Computed values

Ga vacancy near the interface of SiO2 on polar Al0.25Ga0.75N, d = 5.8 Å from interface 1 on the Al0.25Ga0.75N side, metal-polar Al0.25Ga0.75N (0001) contacting SiO2, 4×N coordination by TASK (remark: one site in one model; a metastable level in HSE06; the defect moves or rebonds away from this site; includes a wider rearrangement of the stack; not converged with the cell's size; an unsure charge correction; the same calculation in HSE06 missed its lab check) -> transition level above valence band of Al0.25Ga0.75N (+3/+2) 1.15 eV